Relaxed structures from a DFT study of Sb on Ga's site in GaSb (F-43m)

They can include metastable forms and reference structures, such as a clean host or a free molecule. Learned potentials proposed many of the starting structures, and made any amorphous part.

A periodic cell (Ga107Sb109, charge +1, net moment 1 μB), relaxed in HSE06:
216
Lattice="0.0002 0 -18.3959 18.3976 0 -0.0002 0 -18.3979 0" pbc="T T T"
Ga 9.159 -15.292 -18.356
Ga 6.123 -12.256 -18.391
Ga 0.015 -6.147 -18.392
Ga 15.374 -3.108 -18.371
Sb 12.28 -0.014 -18.382
Sb 1.538 -16.862 -16.861
Sb 7.644 -16.864 -16.859
Sb 4.595 -13.794 -16.862
Sb 10.731 -13.777 -16.859
Sb 16.889 -13.773 -16.855
Sb 1.539 -10.724 -16.86
Sb 7.661 -10.727 -16.862
Sb 13.801 -10.726 -16.86
Sb 4.591 -7.671 -16.86
Sb 10.73 -7.671 -16.861
Sb 16.867 -7.668 -16.862
Sb 1.535 -4.602 -16.862
Sb 7.641 -4.624 -16.855
Sb 13.798 -4.613 -16.864
Sb 4.593 -1.536 -16.86
Sb 16.878 -1.532 -16.864
Sb 13.932 -16.707 -16.73
Sb 10.575 -1.666 -16.73
Ga 9.143 -18.365 -15.274
Ga 0.009 -15.33 -15.327
Ga 6.121 -15.323 -15.319
Ga 12.233 -15.276 -15.274
Ga 3.066 -12.262 -15.326
Ga 9.19 -12.253 -15.319
Ga 15.334 -12.257 -15.327
Ga 0.003 -9.198 -15.326
Ga 6.129 -9.198 -15.326
Ga 12.266 -9.199 -15.325
Ga 3.066 -6.135 -15.326
Ga 9.198 -6.141 -15.327
Ga 15.339 -6.14 -15.323
Ga 0.008 -3.073 -15.323
Ga 6.124 -3.069 -15.327
Ga 12.29 -3.108 -15.288
Ga 3.067 0 -15.324
Ga 15.374 -0.025 -15.288
Sb 4.596 -16.864 -13.792
Sb 10.73 -16.863 -13.778
Sb 16.884 -16.858 -13.778
Sb 1.536 -13.796 -13.794
Sb 7.663 -13.795 -13.794
Sb 13.806 -13.773 -13.773
Sb 4.599 -10.731 -13.794
Sb 10.732 -10.728 -13.792
Sb 16.868 -10.73 -13.794
Sb 1.533 -7.666 -13.795
Sb 7.663 -7.668 -13.794
Sb 13.799 -7.668 -13.794
Sb 4.597 -4.602 -13.794
Sb 10.726 -4.619 -13.778
Sb 16.867 -4.601 -13.795
Sb 1.535 -1.534 -13.794
Sb 7.641 -1.541 -13.772
Sb 13.798 -1.532 -13.784
Ga 3.067 -15.329 -12.26
Ga 9.191 -15.323 -12.253
Ga 15.335 -15.33 -12.255
Ga 0.003 -12.264 -12.262
Ga 6.13 -12.263 -12.259
Ga 3.067 -9.199 -12.261
Ga 9.197 -9.2 -12.26
Ga 15.336 -9.198 -12.261
Ga 0.004 -6.136 -12.26
Ga 6.132 -6.135 -12.262
Ga 3.066 -3.07 -12.261
Ga 9.198 -3.069 -12.255
Ga 15.339 -3.073 -12.257
Ga 12.264 -12.25 -12.246
Ga 12.269 -6.147 -12.25
Ga 0.014 -0.004 -12.25
Ga 6.117 0.001 -12.246
Ga 12.266 -0.001 -12.247
Sb 1.539 -16.862 -10.725
Sb 7.661 -16.863 -10.727
Sb 13.801 -16.862 -10.726
Sb 4.599 -13.797 -10.729
Sb 10.731 -13.794 -10.727
Sb 16.868 -13.796 -10.729
Sb 1.534 -10.731 -10.73
Sb 7.664 -10.732 -10.729
Sb 13.802 -10.724 -10.726
Sb 4.599 -7.666 -10.73
Sb 10.729 -7.672 -10.725
Sb 16.867 -7.666 -10.731
Sb 1.533 -4.601 -10.731
Sb 7.663 -4.603 -10.729
Sb 13.799 -4.602 -10.729
Sb 4.591 -1.536 -10.725
Sb 10.73 -1.535 -10.726
Sb 16.867 -1.534 -10.729
Ga 0.005 -15.329 -9.197
Ga 6.132 -15.33 -9.196
Ga 12.266 -15.328 -9.198
Ga 3.068 -12.264 -9.197
Ga 9.197 -12.264 -9.196
Ga 15.335 -12.262 -9.199
Ga 0.003 -9.199 -9.197
Ga 6.132 -9.2 -9.197
Ga 12.266 -9.201 -9.196
Ga 3.067 -6.135 -9.198
Ga 9.197 -6.137 -9.197
Ga 15.335 -6.135 -9.199
Ga 0.003 -3.07 -9.198
Ga 6.129 -3.07 -9.199
Ga 12.265 -3.072 -9.198
Ga 3.069 -0.001 -9.196
Ga 9.195 0 -9.198
Ga 15.337 0 -9.198
Sb 4.597 -16.862 -7.668
Sb 10.73 -16.862 -7.67
Sb 16.87 -16.864 -7.669
Sb 1.535 -13.797 -7.665
Sb 7.664 -13.796 -7.665
Sb 13.8 -13.794 -7.67
Sb 4.6 -10.732 -7.665
Sb 10.729 -10.729 -7.668
Sb 16.867 -10.731 -7.666
Sb 1.534 -7.666 -7.666
Sb 7.664 -7.668 -7.665
Sb 13.802 -7.671 -7.673
Sb 4.599 -4.602 -7.666
Sb 10.732 -4.605 -7.669
Sb 16.868 -4.602 -7.668
Sb 1.539 -1.536 -7.673
Sb 7.661 -1.534 -7.67
Sb 13.801 -1.536 -7.671
Ga 3.069 -15.33 -6.133
Ga 9.199 -15.332 -6.137
Ga 15.342 -15.323 -6.144
Ga 0.005 -12.263 -6.134
Ga 6.133 -12.265 -6.132
Ga 12.27 -12.256 -6.142
Ga 3.068 -9.2 -6.133
Ga 9.197 -9.201 -6.133
Ga 15.335 -9.198 -6.136
Ga 12.264 -6.151 -6.147
Ga 0.002 -6.135 -6.133
Ga 6.13 -6.137 -6.134
Ga 3.066 -3.07 -6.135
Ga 9.19 -3.077 -6.144
Ga 15.334 -3.069 -6.141
Ga 0.019 0.001 -6.147
Ga 6.123 -0.005 -6.142
Ga 12.266 -0.001 -6.149
Sb 1.537 -16.863 -4.603
Sb 7.652 -16.86 -4.613
Sb 13.803 -16.864 -4.621
Sb 4.6 -13.796 -4.601
Sb 10.728 -13.784 -4.613
Sb 16.868 -13.795 -4.603
Sb 1.535 -10.732 -4.601
Sb 7.664 -10.732 -4.601
Sb 13.799 -10.727 -4.604
Sb 4.599 -7.668 -4.601
Sb 10.731 -7.669 -4.604
Sb 16.868 -7.668 -4.602
Sb 1.536 -4.603 -4.602
Sb 7.663 -4.602 -4.602
Sb 13.806 -4.624 -4.624
Sb 4.595 -1.534 -4.603
Sb 10.731 -1.537 -4.621
Sb 16.889 -1.541 -4.624
Ga 15.388 -18.365 -3.122
Ga 0.011 -15.323 -3.074
Ga 6.127 -15.332 -3.066
Ga 12.305 -15.291 -3.106
Ga 3.069 -12.264 -3.068
Ga 9.199 -12.26 -3.066
Ga 15.342 -12.253 -3.075
Ga 0.004 -9.2 -3.068
Ga 6.131 -9.201 -3.068
Ga 12.266 -9.199 -3.07
Ga 3.067 -6.137 -3.068
Ga 9.191 -6.144 -3.074
Ga 15.335 -6.141 -3.068
Ga 0.009 -3.069 -3.067
Ga 6.121 -3.077 -3.075
Ga 12.232 -3.122 -3.122
Ga 3.067 0 -3.07
Ga 9.159 -0.04 -3.106
Sb 13.931 -1.666 -1.69
Sb 10.621 -16.754 -1.644
Sb 4.594 -16.862 -1.535
Sb 16.884 -16.863 -1.535
Sb 1.537 -13.794 -1.535
Sb 7.652 -13.785 -1.537
Sb 13.803 -13.777 -1.534
Sb 4.597 -10.729 -1.536
Sb 10.73 -10.727 -1.535
Sb 16.87 -10.728 -1.534
Sb 1.539 -7.672 -1.536
Sb 7.661 -7.669 -1.535
Sb 13.8 -7.671 -1.536
Sb 4.596 -4.605 -1.534
Sb 10.73 -4.619 -1.535
Sb 16.884 -4.619 -1.539
Sb 1.538 -1.535 -1.536
Sb 7.644 -1.538 -1.534
Ga 3.067 -15.328 0
Ga 15.388 -15.275 -0.033
Ga 0.018 -12.25 -0.001
Ga 12.266 -12.248 0.001
Ga 3.069 -9.201 0.001
Ga 9.195 -9.199 0
Ga 15.337 -9.199 0
Ga 6.117 -6.151 -0.001
Ga 12.266 -6.15 0.001
Ga 3.067 -3.072 0
Ga 9.143 -3.123 -0.033
Ga 0.017 -0.001 0.001
Ga 6.115 -0.001 0.001
